Compound & System & Functional & Remark & Result \\
\hline
a-InGaZnO4 cooled at a rate of 270 × 10¹² K/s & O atom (of those within 4 Å) whose 1s level changes most at an O vacancy (charge 0) & r2SCAN with a full core hole & such values missed their lab check; a learned potential made the glass; some sites aren't minima in HSE06; some sites include a lasting rearrangement of the glass & mean O K-edge absorption onset over 16 sites (cross-section threshold 0.25 Mb, 1 eV broadening, calibrated to the measured ZnO peak) 531.71 eV; minimum O K-edge absorption onset over 16 sites (cross-section threshold 0.25 Mb, 1 eV broadening, calibrated to the measured ZnO peak) 530.94 eV; photon energy at which the O K-edge absorption cross-section rises to 0.25 Mb (highest of 16 sites, 1 eV broadening, calibrated on the experimental ZnO peak) 532.40 eV; 1σ spread in the O K-edge onset energy across 16 sites 0.47 eV; 16-site mean of the normalised first moment M1/M0 of the O K-edge XAS (528–548 eV integration window, 1 eV broadening, calibrated against the measured ZnO peak) 538.52 eV; O K-edge absorption centroid (528–548 eV, 1 eV broadening, calibrated to the measured ZnO peak, minimum over 16 sites) 538.17 eV \\
amorphous phase of In-Ga-Zn-O with 3:1:2 cation stoichiometry & O atom (of a hydroxyl; neighbours Ga at 1.91 Å (which has 4 O), Zn at 1.92 Å (4 O); H at 0.988 Å; 0.99 Å from the defect) at interstitial H (charge +1; as a hydroxyl; nearest metals Zn at 2.2 Å, Ga at 2.5 Å, Ga at 2.8 Å, Zn at 2.8 Å and In at 3.0 Å), 1 eV broadening, energy scale calibrated to ZnO's measured peak & LAK with a full core hole on r2SCAN geometries & such values missed their lab check; a learned potential made the glass & leading-edge position of the O K-edge XAS at σ_abs = 0.25 Mb 533.62 eV; O K-edge XAS centroid (528–548 eV) 539.46 eV; O K-edge XAS peak position (only peak) 538.2 eV \\
amorphous In-Ga-Zn oxide (In:Ga:Zn = 4:1:1) & O atom (of a hydroxyl; neighbours In at 2.11 Å (which has 5 O), In at 2.15 Å (5 O); H at 0.990 Å; 0.99 Å from the defect) at interstitial H (charge +1; as a hydroxyl; nearest metals In at 2.6 Å, In at 2.6 Å, In at 2.7 Å, In at 3.2 Å and In at 3.5 Å), 1 eV broadening, energy scale calibrated to ZnO's measured peak & LAK with a full core hole on r2SCAN geometries & such values missed their lab check; a learned potential made the glass; the structure isn't a minimum in HSE06 & leading-edge position of the O K-edge XAS at σ_abs = 0.25 Mb 532.81 eV; O K-edge XAS centroid (528–548 eV) 539.39 eV; O K-edge XANES peak energy (peak 1 of 2) 538.9 eV; hν at the 2nd of 2 O K-edge absorption maxima 545.4 eV \\